We ran PBEsol on InGaSb2 (space group Pmc21, orthorhombic) and found that its Debye characteristic temperature from elastic data is 215.8 K. When TiTa2Ge2Si4 (space group C222, orthorhombic) is calculated with PBEsol, the Debye characteristic temperature from elastic data is 538.2 K. When Ta2MoSi6 (space group C222) is calculated with PBEsol, the Debye characteristic temperature from elastic data is 586.0 K. We ran PBEsol on AgHgPS4 (space group Pc, monoclinic) and found that its Debye characteristic temperature from elastic data is 219.5 K. We ran PBEsol on K2Mg3PbP4 (space group C222, orthorhombic) and found that its Debye characteristic temperature from elastic data is 197.6 K. When Ag2NaInBr4 (space group P2/m, monoclinic) is calculated with PBEsol, the Debye characteristic temperature from elastic data is 129.2 K. When La2CF2 (space group P-3m1, trigonal) is calculated with rVV10, the Debye characteristic temperature from elastic data is 352.9 K. We ran SevenNet-l3i5 (machine-learned potential) on Zr2VTa (space group R-3m) (remark: not the ground state) and found that its Debye characteristic temperature from elastic data is 189.7 K. We ran PET-MAD-S 1.6 (machine-learned potential) on In2GaAlSb4 (space group Pmm2) and found that its Debye characteristic temperature from elastic data is 224.3 K. We ran PBEsol on HfSi5C6 (space group R3) and found that its Debye characteristic temperature from elastic data is 749.0 K. When La3In2 (space group Immm, orthorhombic) is calculated with PBEsol, the Debye characteristic temperature from elastic data is 186.4 K. We ran HSE06 on Ir3Si (space group P4/mmm) and found that its Debye characteristic temperature from elastic data is 351.3 K. When Mg2SiGeAs4 (space group I-4, tetragonal) is calculated with WC, the Debye characteristic temperature from elastic data is 296.5 K. When CsKLi4LaAcAs4 (space group Cm, monoclinic) is calculated with PET-MAD-S 1.6 (machine-learned potential), the Debye characteristic temperature from elastic data is 248.9 K. We ran PBEsol on B11 TiAu and found that its Debye characteristic temperature from elastic data is 314.0 K. We ran AM05 on LiSr2AgO4 (space group P4/mmm, tetragonal) and found that its Debye characteristic temperature from elastic data is 438.1 K. When WB2 (tungsten diboride) (space group Pmmn, orthorhombic) is calculated with PBEsol, the Debye characteristic temperature from elastic data is 705.6 K. When Cd2Zn5Se7 (space group R3m, rhombohedral) is calculated with PBEsol, the Debye characteristic temperature from elastic data is 238.1 K. When In5GaP5Sb (space group Pmm2, orthorhombic) is calculated with PET-MAD-S 1.6 (machine-learned potential), the Debye characteristic temperature from elastic data is 275.2 K. We ran PBEsol on LaRhNiZn (space group R3m, rhombohedral) and found that its Debye characteristic temperature from elastic data is 247.7 K. When V5Sn (space group Cmmm, orthorhombic) is calculated with PBEsol, the Debye characteristic temperature from elastic data is 439.8 K. We ran LDA on TiCu2 (space group P6/mmm, hexagonal) and found that its Debye characteristic temperature from elastic data is 425.3 K. When LaHgPO (space group P4/nmm) is calculated with HSE06, the Debye characteristic temperature from elastic data is 243.3 K. We ran PET-MAD-S 1.6+D3(BJ) (machine-learned potential) on Cs2Rb2AuI3 (space group Cmmm, orthorhombic) and found that its Debye characteristic temperature from elastic data is 103.1 K. When Ta2NbWRu2 (space group Cmmm, orthorhombic) is calculated with PBEsol, the Debye characteristic temperature from elastic data is 355.3 K. We ran PBEsol on Sr2PCl (space group R-3m) and found that its Debye characteristic temperature from elastic data is 264.3 K. When WPt2Ni (space group I-4m2, tetragonal) is calculated with PBEsol, the Debye characteristic temperature from elastic data is 343.9 K. When HfRhNiZn (space group I-4m2, tetragonal) is calculated with HSE06, the Debye characteristic temperature from elastic data is 326.6 K. We ran PBEsol on YAlN2 (space group P3m1) and found that its Debye characteristic temperature from elastic data is 441.1 K. When BeCd2ZnTe4 (space group I-4, tetragonal) is calculated with PBEsol, the Debye characteristic temperature from elastic data is 206.4 K. When In3Al2NP4 (space group Imm2, orthorhombic) is calculated with SevenNet-l3i5 (machine-learned potential), the Debye characteristic temperature from elastic data is 339.9 K. We ran PBEsol on PbCdSTe (space group R3m, rhombohedral) and found that its Debye characteristic temperature from elastic data is 128.4 K.